Calculated properties

the gas-phase reaction GeH3(NH2) → GeH3 + NH2 / a collision-limit estimate on PBE0-D3(BJ) (remark: not checked against measurements) / log10 of the upper limit to the high-pressure-limit rate constant (s⁻¹) at 200 °C: -19.6 / log10 of the upper limit to the high-pressure-limit rate constant (s⁻¹) at 300 °C: -13.1 / log10 of the upper limit to the high-pressure-limit rate constant (s⁻¹) at 400 °C: -8.6
gas-phase reaction Zr(GeH3)Cl3 → ZrCl3 + GeH3 / a collision-limit estimate on PBE0-D3(BJ) (remark: not checked against measurements) / log10 of the upper limit to the high-pressure-limit rate constant (s⁻¹) at 200 °C: -6.7 / log10 of the upper limit to the high-pressure-limit rate constant (s⁻¹) at 300 °C: -2.4 / log10 of the upper limit to the high-pressure-limit rate constant (s⁻¹) at 400 °C: 0.6
gas-phase reaction Nb(NEtMe)5 → Nb(NEtMe)4 + NEtMe / a collision-limit estimate on ωB97M-V//PBE0-D3(BJ) (remark: not checked against measurements) / log10 of the upper limit to the high-pressure-limit rate constant (s⁻¹) at 200 °C: 0.0 / log10 of the upper limit to the high-pressure-limit rate constant (s⁻¹) at 300 °C: 3.8 / log10 of the upper limit to the high-pressure-limit rate constant (s⁻¹) at 400 °C: 6.4
gas-phase reaction TaCl(NMe2)4 → TaCl(NMe2)3 + NMe2 / a collision-limit estimate on ωB97M-V//PBE0-D3(BJ) (remark: not checked against measurements) / log10 of the upper limit to the high-pressure-limit rate constant (s⁻¹) at 200 °C: -11.5 / log10 of the upper limit to the high-pressure-limit rate constant (s⁻¹) at 300 °C: -6.0 / log10 of the upper limit to the high-pressure-limit rate constant (s⁻¹) at 400 °C: -2.2